When an O vacancy near the interface of the (001) face of monoclinic HfO2 on amorphous SiO2 (distance to interface 2 = 4.6 Å, in a-SiO2, Si coordination number 2) is calculated with hybrid DFT (HSE06) (remark: one site in one model; shallow levels aren't counted), the stable charge with the Fermi level at the VBM of monoclinic HfO2 is 2 e and the stable charge with the Fermi level at the CBM of monoclinic HfO2 is 0.00 e.